DFT results

| Crystal | Case | Theory | Remark | Enthalpy relative to the separated reactants at 298 K [kJ/mol] |
|---|---|---|---|---|
| the reactant complex of the gas-phase protolysis Hf(OH)3I + H2O → Hf(OH)4 + HI | singlet | ωB97M-V//ωB97X-D3(BJ) | not checked against measurements | -59.4 |
| the product complex of the gas-phase abstraction WOF4 + SiH3 → WOF3 + SiH3F | doublet | PBE0-D3(BJ)//ωB97X-D3(BJ) | not checked against measurements; strong spin-orbit coupling is left out | -125.1 |
| pre-reaction complex for the gas-phase abstraction reaction Al(CH3)3 + CF3 → Al(CH2)(CH3)2 + CHF3 | multiplicity: doublet | ωB97M-V//ωB97X-D3(BJ) | not checked against measurements | -14.0 |
| complex of WOClF3 with TiCl3F formed when WOF4 and TiCl4 exchange ligands in the gas phase | calculated as a singlet | ωB97M-V//ωB97X-D3(BJ) | not checked against measurements | -38.3 |
| encounter complex in the gas-phase protolytic reaction of ZrF4 with H2O2 yielding Zr(OOH)F3 and HF | calculated as a singlet | r²SCAN-D4//ωB97X-D3(BJ) | not checked against measurements | -68.6 |
| the reactant complex of the gas-phase protolysis W(CH3)6 + N2H4 → W(NH2NH)(CH3)5 + CH4 | singlet | ωB97M-V//ωB97X-D3(BJ) | not checked against measurements | -52.1 |
| an intermediate of the gas-phase ligand exchange Rh(Me-amd)(CO)2 + AlCl3 → RhCl(CO)2 + Al(Me-amd)Cl2 | singlet, with both the old and the new bonds; Me-amd: N,N'-dimethylacetamidinate | r²SCAN-D4//ωB97X-D3(BJ) | not checked against measurements | -171.7 |
| product complex of the gas-phase ligand exchange Al(C2H5)2(CH3) + Al(CH3)3 → Al(C2H5)(CH3)2 + Al(C2H5)(CH3)2 | calculated as a singlet | ωB97M-V//ωB97X-D3(BJ) | not checked against measurements | -88.8 |
| product complex of the gas-phase protolysis Mo((CH3)3CN)2(N(CH3)2)2 + H2O2 → Mo((CH3)3CN)2(N(CH3)2)(OOH) + HN(CH3)2 | calculated as a singlet | ωB97M-V//ωB97X-D3(BJ) | not checked against measurements | -89.9 |
| pre-reaction complex for the gas-phase abstraction reaction Ga(C2H5)3 + CH3 → Ga(CH3CH)(C2H5)2 + CH4 | multiplicity: doublet | PW6B95-D3(BJ)//ωB97X-D3(BJ) | not checked against measurements | -22.4 |
| reactant adduct in the vapor-phase ligand-exchange step Ta(CH3)3Cl2 + GeH4 → TaH(CH3)2Cl2 + GeH3CH3 | calculated as a singlet | r²SCAN-D4//ωB97X-D3(BJ) | not checked against measurements | -2.9 |
| complex of YCl2I with SiH2ClI formed when YCl3 and SiH2I2 exchange ligands in the gas phase | calculated as a singlet | r²SCAN-D4//ωB97X-D3(BJ) | not checked against measurements | -65.8 |